Computed values

Compound	Case	Theory	Remark	Result
clean tungsten (110) surface	bis(cyclopentadienyl)dimethylhafnium adsorbed on a full inhibitor layer of acetic acid (bound by AcOH → C2H3O2* + ½ H2; 7.4 per nm²), supercell area of 1.48 nm²	r2SCAN+rVV10	-	shortest H(molecule)–H(inhibitor) distance 2.07 angstrom; vertical position of the precursor's Hf atom relative to the topmost non-hydrogen atom of the unperturbed layer, positive above 4.2 angstrom; net Bader charge of the adsorbed molecule 0.00 e
amorphous HfO2 with 6.7 OH per nm²	tetrakis(ethylmethylamido)hafnium adsorbed on a full inhibitor layer of butylphosphonic acid (bound by BuPO3H2 + OH* → PC4H10O3* + H2O; 3.3 per nm²), 1.19 nm² cell	r2SCAN+rVV10	one patch of a glass that a learned potential made	shortest H(molecule)–H(inhibitor) distance 2.23 angstrom; vertical position of the precursor's Hf atom relative to the topmost non-hydrogen atom of the unperturbed layer, positive above 3.3 angstrom; net Bader charge of the adsorbed molecule 0.02 e
clean ruthenium (0001) surface	bis(cyclopentadienyl)dimethylhafnium adsorbed on a full inhibitor layer of pyridine (bound by pyridine → pyridine*; 2.5 per nm²), supercell area of 1.57 nm²	r2SCAN+rVV10	-	shortest H(molecule)–H(inhibitor) distance 2.08 angstrom; vertical position of the precursor's Hf atom relative to the topmost non-hydrogen atom of the unperturbed layer, positive above 3.9 angstrom; net Bader charge of the adsorbed molecule 0.00 e
clean molybdenum (110) surface	tetrakis(dimethylamido)molybdenum adsorbed on a full inhibitor layer of bis(dimethylamino)dimethylsilane (bound by SiMe2(NMe2)2 → SiC6H17N2* + ½ H2; 2.0 per nm²), supercell area of 1.54 nm²	r2SCAN+rVV10	-	shortest H(molecule)–H(inhibitor) distance 2.08 angstrom; vertical position of the precursor's Mo atom relative to the topmost non-hydrogen atom of the unperturbed layer, positive above 2.9 angstrom; net Bader charge of the adsorbed molecule 0.00 e
bare TiN(100)	tetrakis(dimethylamido)molybdenum adsorbed on a full inhibitor layer of butanethiol (bound by BuSH → C4H9S* + ½ H2; 5.6 per nm²), less one molecule per cell,, 1.78 nm² cell	r2SCAN+rVV10	its electronic state is in doubt; the reference layer relaxed to a lower form	shortest H(molecule)–H(inhibitor) distance 2.12 angstrom; vertical position of the precursor's Mo atom relative to the topmost non-hydrogen atom of the unperturbed layer, positive above 3.3 angstrom; net Bader charge of the adsorbed molecule 0.27 e
amorphous Si3N4 with 4.3 NH2 and 4.3 NH per nm²	(1,3-cyclohexadiene)(p-cymene)ruthenium adsorbed on a full inhibitor layer of acetic acid (bound by AcOH + NH2* → C2H3O2* + NH3; 4.3 per nm²), 1.16 nm² cell	r2SCAN+rVV10	one patch of a glass that a learned potential made; the slab has a lower form	shortest H(molecule)–H(inhibitor) distance 2.11 angstrom; vertical position of the precursor's Ru atom relative to the topmost non-hydrogen atom of the unperturbed layer, positive above 2.3 angstrom; net Bader charge of the adsorbed molecule 0.02 e